Computed values

crystal; space group; theory; remark; net magnetic moment [μB/atom]
MgBe2N2 (magnesium beryllium nitride); I4/mcm; r²SCAN+rVV10; -; 0.00
SrZnF4; C2/c; HSE06 hybrid DFT; -; 0.00
La3SiN; Pnma; r²SCAN+rVV10; -; 0.00
BaPd2Sn; Pmmn; r²SCAN+rVV10; -; 0.00
CsCl-type AlRu; -; r2SCAN meta-GGA; -; 0.00
MgPt5Si; P4/mmm; r2SCAN meta-GGA; -; 0.00
Fe2SnS4 (iron tin sulfide); Pnma; r2SCAN meta-GGA; -; 0.00
BiTe (bismuth telluride); Fm-3m; r²SCAN+rVV10; -; 0.00
ordered Mg0.5Zn0.5S; Pna2_1; B3LYP; -; 0.00
Mg3VO4 (magnesium vanadium oxide); I4/mmm; r²SCAN+U; -; 0.00
clinoenstatite (MgSiO3); -; r2SCAN meta-GGA; -; 0.00
MgNb2O6 (magnesium niobium oxide); Pbcn; PBE0; -; 0.00
BiZrRuO6; P312; r2SCAN meta-GGA; -; 0.00
monoclinic N2O4; P21/c; rev-vdW-DF2; -; 0.00
Rb2CuTaTe4; Fddd; r²SCAN+rVV10; -; 0.00
Tm2MgTiO6 (thulium magnesium titanium oxide); P2_1/c; r²SCAN+rVV10; 4f moments left out; 0.00
RhB (rhodium boride); P-6m2; r2SCAN meta-GGA; -; 0.00
Ti2TaTl intermetallic; P4/mmm; r2SCAN meta-GGA; -; 0.00
Fe5Pt3 intermetallic; P4/mmm; r2SCAN meta-GGA; -; 2.03
spinel Cr2MgO4; -; r2SCAN meta-GGA; -; 0.00
maslovite (PtBiTe); -; r2SCAN meta-GGA; -; 0.00
D019 AlZr3; -; r2SCAN meta-GGA; -; 0.00
In3CuP2Se2; P-4m2; r2SCAN meta-GGA; -; 0.00
Ba3Cd2Bi2Sb2 (barium cadmium bismuth antimonide); C2/m; r²SCAN+rVV10; -; 0.00